Computed values

[r2SCAN+rVV10] GaCo₈Ca₃SrKGe₇ (P4/nmm, no. 129) (remark: the magnetic order is undecided): maximum local moment m_max = 0.67 Bohr magnetons, magnetization = 0.00 T, Fermi-level spin polarization magnitude = 0.00 %, FM stabilisation energy against the most favourable competing order = -3 meV per magnetic atom
[r²SCAN] Hf₂ThN₄(1 3 1) (Cmcm, no. 63): specific surface energy = 1.54 J m-2
[r²SCAN] InRbO₂(101̄7) (R3̄m, no. 166): specific surface energy = 0.57 J m-2
[r²SCAN] Ga₆La(1 1 4) (I4/mmm, no. 139): specific surface energy = 0.54 J m-2
[r²SCAN] V₂La₂BaO₇ (I4/mmm, no. 139): atomic volume = 13.3 A^3/atom
[r²SCAN] Ta₃Si₂B₄ (Immm, no. 71): magnetic moment = 0.00 Bohr magnetons per atom
[r2SCAN+rVV10] Th₃SiS₈ (I4̄2m, no. 121): atomic volume = 23.9 A^3/atom
[r²SCAN] Zr₂PtSr₃O₉ (P2₁/c, no. 14): magnetic moment = 0.00 Bohr magnetons per atom